Formula & Symmetry & Case & Method & Remark & Result \\
\hline
MnGaAl & P42/mmc & neutral Ga-on-Mn antisite, 24-atom cell, from the pure elements & PBEsol & - & ΔE_f 1.1 eV \\
CoI3 & R-3 & sheet, 1 layer & GW (G₀W₀@r²SCAN) & - & calculated E_g 2.8 eV \\
SrCa2Te3 & Immm & (010)-oriented surface, film thickness 16.1 Å & SCAN+rVV10 & doubtful: it includes the strain energy of another functional's geometry & surface formation energy 0.4 J/m² \\
V3WRu2 & - & (010) film, about 13 Å thick ({110} on the underlying cubic axes) & PBEsol & - & vacuum work function 4.9 eV \\